Calculated properties

With ωB97M-V/SMD//B3LYP-D4, we obtain for the third transition state in the aqueous cleavage of the Ge-Ge bond of Ge(GeH3)(OH)2-GeH3 (a cluster model of germanium) by F⁻ (6 further explicit waters, etchant at 1 mol/L, associative path; at this point: H transfer) an intrinsic atomic orbital (IAO) charge on the Ge center of 1.36 e and a leaving Ge atom charge (IAO) of -0.10 e.
Calculations on the first intermediate in the aqueous oxidation of the Ge-Si bond of Ge(OH)F2-SiH3 (a cluster model of SiGe) by peracetic acid (3 further explicit waters, etchant at 1 mol/L, multistep oxidation; at this point: with the bond broken and nothing in its place) with ωB97M-V/SMD//B3LYP-D4 yield an intrinsic atomic orbital (IAO) charge on the Ge center of 0.93 e and a leaving Si atom charge (IAO) of 1.00 e.